{"formula": "amorphous 2:3:1 indium-gallium-zinc oxide", "case": "O atom (bonded to 1 In, 1 Ga and 2 Zn; 3.37 Å from the defect) at an O vacancy (charge +2; the missing O was bonded to 1 In, 1 Ga and 1 Zn; nearest metals Zn at 2.3 Å, In at 2.4 Å, Ga at 2.6 Å, In at 3.0 Å and In at 3.2 Å)", "xc": "DFT-r2SCAN", "remark": "such values missed their lab check; a learned potential made the glass; includes a lasting rearrangement of the glass; the sign means little, as η is near 1", "¹⁷O quadrupolar coupling constant C_Q [MHz]": -3.14, "ηQ": 0.99}
{"formula": "gaseous MnCp(CO)2(OH2)", "case": "name: aquadicarbonyl(cyclopentadienyl)manganese", "xc": "B2GP-PLYP-D3(BJ)//ωB97X-D3(BJ)", "remark": "not checked against measurements; spin-contaminated; an electronic state is unsure", "VDE (fragmented anion, loosely held together) [eV]": 1.97}
{"formula": "SiCl(CH3)3* → SiCl(CH3)2* + CH3* on Ni(111)", "xc": "harmonic transition-state theory on r2SCAN+rVV10//rev-vdW-DF2", "remark": "the same calculation in rev-vdW-DF2 missed its lab check on barriers; a lower path, on which other bonds change too, may exist", "log10 of the forward rate constant in s⁻¹ at 200 °C": -3.3, "log10 of the forward rate constant in s⁻¹ at 300 °C": -0.7, "log10 of the forward rate constant in s⁻¹ at 400 °C": 1.0, "log₁₀(k_−1/s⁻¹), reverse step, per site with θ = 1 for each reacting adsorbate, T = 300 °C": -6.2, "log10 γ at 300 °C, γ = reaction probability per gas-surface collision": -10.9}
{"formula": "amorphous Ga-Zn oxide (Ga:Zn = 5:1)", "case": "Ga atom (with a share of the trapped electrons; neighbours O at 1.86, 1.88 and 1.90 Å; nearest metal Ga at 2.40 Å; 2.78 Å from the defect) at interstitial H (charge -1; as a hydroxyl; nearest metals Ga at 2.5 Å, Ga at 2.8 Å, Ga at 2.8 Å, Ga at 2.8 Å and Zn at 3.2 Å)", "xc": "HSE06 ΔSCF on r2SCAN geometries", "remark": "not checked against measurements; a learned potential made the glass; metals trap two of the electrons; without the cell's charged background, about 0.2 eV higher per unit of positive charge", "Ga 2p BE shift vs. mean Ga BE of the defect-free film [eV]": -0.71}
{"formula": "bare Mo(110)", "case": "Br atom (bonded to 3 Mo of the surface; one of 3 alike) of reacted SiBr4 (split into BrSi (on Mo) and 3 × Br (on Mo)), coverage 0.89 per nm²", "xc": "PBEsol ΔSCF on r2SCAN+rVV10 geometries", "remark": "its lab check passed, but had no case like this; other products may be lower", "Br 3d5/2 binding energy (referenced to the Fermi level, calibrated to one measured line) [eV]": 69.71}
{"formula": "hexagonal molybdenum phosphide", "sg": "P-6m2", "case": "Os solute, chemical potentials bounded by the elemental phases or spontaneous vacancy formation, competing compounds not considered", "xc": "DFT-r2SCAN", "remark": "this method missed its lab check; this route is in doubt", "Q (V_Mo mechanism, equilibrium, Mo-rich, from the most stable site) [eV]": 6.03, "equilibrium Ea for P-vacancy-assisted diffusion from the ground-state site, Mo-rich [eV]": 5.22, "equilibrium Ea for Mo-vacancy-assisted diffusion from the ground-state site, P-rich [eV]": 4.62, "Q (V_P mechanism, equilibrium, P-rich, from the most stable site) [eV]": 9.46}
{"formula": "amorphous 2:1:2 indium-gallium-zinc oxide", "case": "O atom (neighbours Zn at 1.92 Å (which has 4 O), Zn at 2.00 Å (4 O), In at 2.05 Å (6 O)), sample 7, generated by quenching, no defect introduced", "xc": "LAK ΔSCF on r2SCAN geometries", "remark": "not checked against measurements; a learned potential made the glass", "O 1s BE shift vs. mean O BE of the defect-free film [eV]": -0.65}
{"formula": "ligand redistribution ReF6(g) + AlH(CH3)2(g) → ReHF5(g) + Al(CH3)2F(g)", "xc": "ωB97M-V//ωB97X-D3(BJ)", "κ_Eckart (highest TS, 100 °C)": 1, "κ_Eckart (highest TS, 200 °C)": 1, "κ_Eckart (highest TS, 300 °C)": 1, "κ_Eckart (highest TS, 400 °C)": 1}
{"formula": "H interstitial in 3:1:2 (In:Ga:Zn) amorphous In-Ga-Zn oxide", "case": "sample #2, 168 atoms", "xc": "r2SCAN + transition-state theory", "remark": "a learned potential made the glass; the activation energy is too high, to judge by measurements", "Arrhenius activation energy of the defect diffusivity (q = +1, 100–400 °C) [eV]": 1.47, "log10 D0 (cm²/s), q = +1, 100–400 °C": -1.6}
{"formula": "amorphous In-Zn-O with In:Zn = 2:1", "case": "In atom (with a share of the trapped electrons; neighbours O at 2.05, 2.12 and 2.35 Å; nearest metal In at 2.77 Å; 2.67 Å from the defect) at interstitial H (charge -1; as a hydroxyl; nearest metals Zn at 2.4 Å, Zn at 2.5 Å, In at 2.7 Å, In at 2.8 Å and In at 3.0 Å)", "xc": "r2SCAN ΔSCF", "remark": "not checked against measurements; a learned potential made the glass; metals trap two of the electrons, and in HSE06 such forms are almost never as stable as charge +1; includes a lasting rearrangement of the glass; without the cell's charged background, about 0.2 eV higher per unit of positive charge", "In 3d BE shift vs. mean In BE of the defect-free film [eV]": 0.00}
{"formula": "bare GaN(10-10)", "case": "ordered monolayer of the phosphonic acid C4H11O3P (R-PO(OH)2 → RPO3H* + H*, R = butyl, H* on a surface anion)", "xc": "r2SCAN+rVV10 on rev-vdW-DF2 geometries", "remark": "not checked against measurements; a small difference, which magnifies errors; at one density or more, protons moved, so the layer isn't quite the equation's product", "reaction energy per additional molecule as coverage goes from 2.43 to 3.04 nm⁻² (negative if favourable) [eV]": -6.2, "reaction energy per additional molecule as coverage goes from 3.04 to 4.06 nm⁻² (negative if favourable) [eV]": -2.0}
{"formula": "excess Ni atom in non-crystalline As2Se3", "case": "average of the lowest-energy sites of the cells", "xc": "HSE06 on r2SCAN geometries", "remark": "not checked against measurements; a learned potential made the glass; the guest binds to a flaw of the glass in some cells", "(1+/0) CTL above the VBM [eV]": 0.91, "(0/1-) CTL above the VBM [eV]": 1.39}
{"formula": "tetragonal TiTaN2", "sg": "I41/amd", "case": "Ga_{Ti}, ordered alloy", "xc": "RPBE on r2SCAN geometries", "remark": "not checked against measurements", "dissolution energy of Ga with elemental bulk Ga and Ti as reference states [eV]": 3.93}
{"formula": "Al2Sc", "sg": "Fd-3m", "case": "added Sc atom, having taken the site of one Al, which it pushed off", "xc": "PBEsol + defect scattering theory", "remark": "not checked against measurements; less reliable, as a host atom has left its site", "dρ_0/dc (c → 0) [μΩ cm per at.%]": 49.6}
{"formula": "the transition state of the gas-phase protolysis Pt(acac)2 + (CH3)2NNH2 → Pt(CH3N(CH3)NH)(acac) + Hacac", "case": "singlet path; Hacac: acetylacetone (enol), acac: acetylacetonate", "xc": "ωB97X-D3(BJ)", "incipient H–O bond distance [Å]": 0.99, "Mayer bond order between the bond-forming H and O atoms": 0.82}
{"formula": "theta-aluminium oxide", "case": "N_{O}-Si_{Al} pair, charge +1, spin 1/2, on the Al site with 4 O at a mean 1.77 Å and the O site with 3 Al at a mean 1.79 Å, about C1 symmetry, nucleus: Si with 3 O at 1.64 to 1.67 Å and 1 N at 1.72 Å, part of the defect, 1.72 Å from the atom with the most spin", "xc": "DD-PBE0 on HSE06 geometries", "remark": "the isotropic part lacks core polarization", "A_iso(²⁹Si) [MHz]": 38.5, "²⁹Si dipolar hyperfine coupling T (A∥ = a_iso + 2T) [MHz]": 0.51}
{"formula": "amorphous In-Ga-O with In:Ga = 1:5", "case": "O atom (neighbours Ga at 1.88 Å (which has 3 O), Ga at 1.91 Å (5 O), In at 2.03 Å (6 O); 3.67 Å from the defect) at an O vacancy holding one H (charge -1; as H on metal; the missing O was bonded to 3 Ga; nearest metals Ga at 1.4 Å, Ga at 1.9 Å, Ga at 2.0 Å, Ga at 3.2 Å and Ga at 3.5 Å)", "xc": "LAK on r2SCAN geometries", "remark": "such values missed their lab check; a learned potential made the glass; metals trap two of the electrons, and in HSE06 such forms are almost never as stable as charge +1", "¹⁷O quadrupolar coupling constant C_Q [MHz]": 4.50, "ηQ": 0.79}
{"formula": "interstitial H in amorphous In-Zn oxide (In:Zn = 1:2)", "case": "156-atom sample no. 7", "xc": "DD-PBE0 + transition-state theory with r2SCAN prefactors", "remark": "a learned potential made the glass; the activation energy is too high, to judge by measurements; corrected for the glass's own relaxation", "Arrhenius activation energy of the defect diffusivity (q = +1, 100–400 °C) [eV]": 1.02, "log10 D0 (cm²/s), q = +1, 100–400 °C": -1.6}
{"formula": "OH-terminated amorphous HfO2 (6.7 OH nm⁻²)", "case": "surface Hf atom (bonded to 6 O, and to N of the adsorbate; 3.2 Å below the adsorbate-free surface's top heavy atom) beside intact adsorbed HNEtMe, at a coverage of 0.84/nm²", "xc": "r2SCAN ΔSCF on r2SCAN+rVV10 geometries", "remark": "its lab check passed, but had no case like this; one small patch, and a learned potential made the glass; less sure for a transition metal in a compound", "ΔEB(Hf 4f7/2) relative to the substrate line [eV]": 0.21, "Hf 4f7/2 BE shift from the substrate line (initial-state part only) [eV]": 0.16, "final-state contribution to the Hf 4f7/2 core-level shift relative to the substrate peak [eV]": 0.05}
{"formula": "amorphous 2:1:1 indium-gallium-zinc oxide", "case": "In atom (bonded to 6 O; 2.68 Å from the defect) at an O vacancy holding two H (charge +2; as one H on metal and a hydroxyl; the missing O was bonded to 1 In, 2 Ga and 1 Zn; nearest metals Ga at 1.7 Å, Zn at 2.0 Å, In at 2.2 Å, Ga at 2.9 Å and In at 3.8 Å)", "xc": "LAK on r2SCAN geometries", "remark": "such values missed their lab check, which had only other elements; a learned potential made the glass", "C_Q(¹¹⁵In) [MHz]": -196}
{"formula": "protonolysis reaction TaBr5 + (CH3)3CNH2 → Ta((CH3)3CNH)Br4 + HBr in the gas phase", "xc": "transition-state theory with Eckart tunneling on PW6B95-D3(BJ)//ωB97X-D3(BJ)", "remark": "the same calculation in ωB97M-V missed its lab check on rates", "log₁₀ of the rate coefficient in cm³ molecule⁻¹ s⁻¹ at 100 °C in the high-pressure limit": -20.2, "log₁₀ of the rate coefficient in cm³ molecule⁻¹ s⁻¹ at 200 °C in the high-pressure limit": -19.2, "log₁₀ of the rate coefficient in cm³ molecule⁻¹ s⁻¹ at 300 °C in the high-pressure limit": -18.6, "log₁₀ of the rate coefficient in cm³ molecule⁻¹ s⁻¹ at 400 °C in the high-pressure limit": -18.1}
{"formula": "monoclinic zirconium oxide", "case": "N_{O}, on O bonded to 3 Zr at 2.09 Å on average, magnetization 0 μB per cell at charge +3 and 1 μB per cell at charge +2, not the lowest-energy form at charge +3", "xc": "HISS", "remark": "one charge is never the lowest (negative U); a lower electronic state was found; the host also self-traps holes; such barriers missed their lab check, and real ones can be far lower", "classical hole-capture energy barrier from the crossing of the configuration-coordinate curves, initial charge +2 [eV]": 0.04, "nonradiative hole capture barrier in the Marcus approximation, charge state +2 before capture [eV]": 0.04}
{"formula": "reaction Al(EtCp)Cl2* → Al(EtCp)Cl* + Cl* on Al/Ru-terminated RuAl(110)", "xc": "harmonic transition-state theory on optB88-vdW//rev-vdW-DF2", "remark": "the same calculation in rev-vdW-DF2 missed its lab check on barriers", "log10 γ at 300 °C, γ = reaction probability per gas-surface collision": 0.0}
{"formula": "LiF(100)", "case": "ligand transfer F* + WCl6 → Cl* + WFCl5, which hands Cl to a top Li atom (originally bonded to 5 F), 1.18 nm² cell", "xc": "r2SCAN+rVV10", "r(Cl-Li) at the TS, bond formed [Å]": 2.65, "r(W-F) at the TS, bond formed [Å]": 1.95, "interatomic W-Cl distance in the activated complex (bond cleaved by the reaction) [Å]": 2.59, "F–Li separation at the saddle point (shortest of 5 bonds broken in the reaction) [Å]": 1.82, "F–Li separation at the saddle point (longest of 5 bonds broken in the reaction) [Å]": 3.99, "lower bound on the magnitude of the transition-state imaginary frequency [1/cm]": 26}
{"formula": "amorphous 1:2:1 indium-gallium-zinc oxide", "case": "Ga atom (bonded to 4 O; 3.09 Å from the defect) at interstitial H (charge -1; as a hydroxyl; nearest metals Zn at 2.2 Å, Ga at 2.2 Å, In at 2.7 Å, Zn at 2.8 Å and Ga at 3.1 Å)", "xc": "LAK on r2SCAN geometries", "remark": "such values missed their lab check; a learned potential made the glass; metals trap two of the electrons, and in HSE06 such forms are almost never as stable as charge +1", "nuclear quadrupole coupling constant C_Q of ⁷¹Ga [MHz]": 8.8}
{"formula": "ligand redistribution Ta(CH3O)5(g) + Zn(C2H5)2(g) → Ta(C2H5)(CH3O)4(g) + Zn(C2H5)(CH3O)(g)", "xc": "ωB97M-V//ωB97X-D3(BJ)", "remark": "not checked against measurements", "enthalpy change of the reaction at 298 K [kJ/mol]": 75.3, "ΔG of reaction at 100 °C and 1 bar [kJ/mol]": 70.1, "ΔG of reaction at 200 °C and 1 bar [kJ/mol]": 68.7, "ΔG of reaction at 300 °C and 1 bar [kJ/mol]": 67.3, "ΔG of reaction at 400 °C and 1 bar [kJ/mol]": 65.9}
{"formula": "a-InGaZnO4 (6.9 OH/nm²)", "case": "band of the Ga-O stretch of O bonded to Ga and Si (mixed with the antisymmetric Si-Cl stretch of Cl bonded to Si; one mode per cell) at the reacting site before the step O-Si(SiCl3)Cl2* + H2O → O-Si(SiCl3)Cl(OH)* + HCl (earlier: Si2Cl6 binds at O-H and loses Cl as HCl; SiCl3 = trichlorosilyl), in-plane cell area of 1.2 nm²", "xc": "rev-vdW-DF2", "remark": "not checked against measurements; one small patch, and a learned potential made the glass", "IR intensity per cell from the dynamic dipole normal to the surface [km/mol]": 28}
{"formula": "fluorinated anatase TiO2(101), with 10.3 F per nm²", "case": "reaction Ti* + F* + Ga(NMe2)3(g) → Ti(NMe2)* + GaF(NMe2)2(g) at a top Ti atom (originally bonded to 4 O and 2 F), 1.16 nm² cell", "xc": "rev-vdW-DF2//r2SCAN+rVV10", "remark": "not checked against measurements", "energy of reaction for ligand uptake [eV]": -0.36}
{"formula": "amorphous Ga-Zn-O with Ga:Zn = 2:1", "case": "O atom (of a hydroxyl; neighbours Ga at 1.85 Å (which has 4 O), Ga at 2.09 Å (5 O); H at 0.987 Å; 0.99 Å from the defect) at interstitial H (charge +1; as a hydroxyl; nearest metals Ga at 2.3 Å, Ga at 2.4 Å, Ga at 2.6 Å, Zn at 2.6 Å and Zn at 3.0 Å), broadening of 1 eV, energy axis shifted so the ZnO peak matches experiment", "xc": "r2SCAN with half a core hole", "remark": "not checked against measurements; a learned potential made the glass", "X-ray absorption cross-section σ at O K-edge peak 1 of 2 [Mb]": 0.61, "maximum cross-section σ_max of O K-edge absorption peak 2 of 2 [Mb]": 1.57}
{"formula": "gas-phase addition of HBr to MoO2Br2 to form MoO(OH)Br3", "xc": "PW6B95-D3(BJ)//ωB97X-D3(BJ)", "remark": "not checked against measurements", "enthalpy change of the reaction at 298 K [kJ/mol]": -0.7}
{"formula": "single Ni adatom at a densely packed step edge of W(110)", "xc": "transition-state theory on r2SCAN+rVV10", "remark": "this method missed its lab check on barriers; the slab's magnetism may be an artefact", "interlayer mass-transport rate per path, hopping mechanism, downward, at 25 °C [s⁻¹]": 0.0034, "interlayer mass-transport rate per path, hopping mechanism, downward, at 100 °C [s⁻¹]": 3.0, "interlayer mass-transport rate per path, hopping mechanism, downward, at 250 °C [s⁻¹]": 6900, "interlayer mass-transport rate per path, hopping mechanism, downward, at 400 °C [s⁻¹]": 500000}
{"formula": "amorphous In-Zn oxide (In:Zn = 1:3)", "case": "O atom (bonded to 3 In and 1 Zn; 3.35 Å from the defect) at an O vacancy holding one H (charge -1; as H on metal; the missing O was bonded to 2 In and 2 Zn; nearest metals Zn at 1.9 Å, In at 1.9 Å, Zn at 2.1 Å, In at 2.4 Å and Zn at 2.7 Å)", "xc": "DFT-r2SCAN", "remark": "such values missed their lab check; a learned potential made the glass; it may ionize in a larger cell; metals trap two of the electrons, and in HSE06 such forms are almost never as stable as charge +1; the sign means little, as η is near 1", "¹⁷O quadrupolar coupling constant C_Q [MHz]": -3.62, "ηQ": 0.98}